| Crystal | Space group | Case | Theory | Vacuum work function [eV] |
|---|---|---|---|---|
| ZrRhZnIn (110) surface | F-43m | 6.9 Å thick film | DFT-HSE06 | 4.11 |
| Y5ZrN6 (010) surface | C2/m | 5.1 Å thick film | DFT-r2SCAN | 2.27 |